Calculated properties

Q: What does r2SCAN+rVV10 give for Cs2Ba2USe6 (C2/m)?
A: The quadrupole coupling size (Ba) is 34.9 MHz, the highest NQR line (Ba) is 17.7 MHz, the field gradient Vzz (U) is 1.25 ×10²¹ V/m² and the field gradient's asymmetry (U) is 0.78.

Q: What does r2SCAN give for NH4LiBeF4 (Pna2_1, no. 33)?
A: The quadrupole coupling size (Be) is 0.120 MHz, the highest NQR line (Be) is 0.060 MHz, the field gradient Vzz (N) is -0.56 ×10²¹ V/m², the field gradient's asymmetry (N) is 0.76, the quadrupole coupling size (N) is 0.278 MHz and the highest NQR line (N) is 0.262 MHz.

Q: What does r2SCAN give for RuAsP (Pmn2_1, no. 31)?
A: The quadrupole coupling size (As) is 137 MHz, the highest NQR line (As) is 76.5 MHz, the field gradient Vzz (P) is -8.00 ×10²¹ V/m² and the field gradient's asymmetry (P) is 0.32.

Task: estimate the r2SCAN result for VCoGa (P6_3/mmc, no. 194).
Answer: quadrupole coupling size (Co) 18.5 MHz, highest NQR line (Co) 3.97 MHz, field gradient Vzz (Ga) 3.58 ×10²¹ V/m², field gradient's asymmetry (Ga) 0.00, quadrupole coupling size (Ga) 14.8 MHz and highest NQR line (Ga) 7.39 MHz

Task: estimate the r2SCAN result for LiCa2IO6 (P2_1/c, no. 14).
Answer: quadrupole coupling size (Ca) 2.23 MHz, highest NQR line (Ca) 0.473 MHz, field gradient Vzz (I) 0.60 ×10²¹ V/m², field gradient's asymmetry (I) 0.89, quadrupole coupling size (I) 10.0 MHz and highest NQR line (I) 2.70 MHz

Q: What does r2SCAN give for BaCaAg2In2 (P-3m1, no. 164)?
A: The quadrupole coupling size (In) is 247 MHz and the highest NQR line (In) is 41.1 MHz.

Task: estimate the r2SCAN+rVV10 result for Sr4AsS2Cl (I4/mmm, no. 139).
Answer: quadrupole coupling size (S) 0.645 MHz, highest NQR line (S) 0.322 MHz, field gradient Vzz (Cl) 0.46 ×10²¹ V/m², field gradient's asymmetry (Cl) 0.00, quadrupole coupling size (Cl) 0.910 MHz and highest NQR line (Cl) 0.455 MHz

Q: What does r2SCAN give for SrBiBS4 (P2_1/m, no. 11)?
A: The quadrupole coupling size (Bi) is 261 MHz, the highest NQR line (Bi) is 43.5 MHz, the field gradient Vzz (B) is 0.44 ×10²¹ V/m², the field gradient's asymmetry (B) is 0.90, the quadrupole coupling size (B) is 0.433 MHz and the highest NQR line (B) is 0.244 MHz.